DFT results

compound, space group, system, method, result
C5 Si2 Ti1 W2, "P3m1, trigonal", -, BLYP, N(E) within ~0.4 eV of E_F 0.446 states/eV per atom
Bi9 Ca1 La2, "P4/mmm, tetragonal", "neutral interstitial B atom (B_i), 24-atom simulation cell", r²SCAN, N(E) within ~0.4 eV of E_F 0.470 states/eV per atom
TaMoN, P4/nmm, "Ag substituting for Mo, 12.5% Ag", rev-vdW-DF2, N(E) within ~0.4 eV of E_F 0.388 states/eV per atom
O4 W1 Zr1, "I41/amd, tetragonal", "neutral interstitial Ne atom (Ne_i), 24-atom simulation cell", HSE12, N(E) within ~0.4 eV of E_F 0.117 states/eV per atom
B2 Co9 Si4, "I-42m, tetragonal", "neutral vacant Co site (Va_Co) (4-fold site), 30-atom simulation cell", GGA-PBEsol, N(E) within ~0.4 eV of E_F 0.864 states/eV per atom; electron spin polarization in an energy window around E_F -7.36 %; net spin magnetisation per cell 2.708 Bohr magnetons; largest on-site spin moment 0.305 Bohr magnetons
Ba3 Sb3 Sr2, "P63/mcm, hexagonal", -, HSE, N(E) within ~0.4 eV of E_F 0.325 states/eV per atom
AlB2-type zirconium diboride, "P6/mmm, hexagonal", "Fe dopant on a Zr site (Fe_Zr), 1 in every 8 substituted", MS0, N(E) within ~0.4 eV of E_F 0.157 states/eV per atom; electron spin polarization in an energy window around E_F 2.74 %; net spin magnetisation per cell 3.089 Bohr magnetons; largest on-site spin moment 2.907 Bohr magnetons
Ba2 Pd4 Sc1 Sn3, "P-4m2, tetragonal", "neutral vacant Sn site (Va_Sn) (4-fold site), 30-atom simulation cell", HSE, N(E) within ~0.4 eV of E_F 0.507 states/eV per atom